Sn$_4$PbZnSe$_6$ (C2/m) was studied in r2SCAN meta-GGA, where its m$_h$* (harmonic average over directions) equals 0.161 m_0 and its median of the optical transition energies equals 2.467 eV.
Within SevenNet-0 (machine-learned potential), Sn$_2$SiGe$_2$ (R3m) (biaxial ε$_∥$ = -1.2%, (0001) plane) is found to have an E$_{strained}$ − E$_{unstrained}$ of 1.337 meV per atom and a half-trace of the in-plane stress tensor (compression negative) of -0.613 GPa.
MgPb$_2$ZnTe$_4$ (R3m) was studied in DFT (PBEsol), where its formation energy from the elements equals -0.33 eV per atom.
Within r2SCAN+rVV10, CoCuP (F$\bar{4}$3m) (remark: doubtful: it includes the strain energy of another functional's geometry) is found to have a formation energy from the elements of -0.17 eV per atom.